DFT results

Task: estimate the DFT (PBEsol) result for BaIn2Ga2 (I4/mmm) (wavelength: 300, thickness: 10).
Answer: chroma √(a*² + b*²) 3, solar absorptance of a flat surface 35 %, daylight transmittance at a film thickness of 10 nm 14 %, hyperbolic window width ΔE 0.00 eV and reflectance contrast between polarisations at 300 nm 2 points

Task: estimate the DFT (r2SCAN) result for YNiAl4Ge2 (R-3m) (wavelength: 633, thickness: 10).
Answer: chroma √(a*² + b*²) 4, solar absorptance of a flat surface 51 %, T_vis (10 nm film) 20 % and hyperbolic window width ΔE 0.00 eV